DFT results

| formula | system | theory | remark | core-level O 1s binding energy (from the vacuum level of the adsorbate-free surface, calibrated to one measured line) [eV] | core-level O 1s binding-energy shift (relative to the substrate's own line) [eV] |
|---|---|---|---|---|---|
| α-cristobalite SiO2(101) with 4.9 single silanols per nm² | O atom (in C4H12NO3Si; bonded to 2 O) of the adsorbed product of the step O-SiMe2(NMe2)* + O3 → O-SiMe(NMe2)(CH2-OOOH)* (earlier: SiMe2(NMe2)2 binds at O-H and loses NMe2 as HNMe2), coverage 0.61 per nm² | PBEsol ΔSCF on r2SCAN+rVV10 geometries | its lab check passed, but had no case like this; the product may have lower forms; less sure, as electrons probably drifted into a level that the hole pulls down | 540.27 | 2.32 |